Simulation summary

Task: estimate the CAM-B3LYP result for a neutral O interstitial in CsFeGaF6 [P312] (27-atom cell) (remark: doubtful).
Answer: calculated maximum gap around the Fermi energy 2.420 eV

Q: What does DFT (LDA) give for the (110) surface of Mo4Cr5 [I4/mmm] (12.6 Å film)?
A: The work function is 4.54 eV.